Computed values

compound	symmetry	theory	bulk modulus K [GPa]
Lu3ScN2O3	Cm	DFT (PBEsol)	134